| Formula | Space group | Theory | Result |
|---|---|---|---|
| CeAgCuGe2 | I-4m2 | r2SCAN meta-GGA | maximum atom-resolved spin moment 0.899 Bohr magnetons |
| Ga2Al5As5Sb2 | R3m | PET-OMAD-S (machine-learned potential) | ΔEf -0.3 eV atom⁻¹ |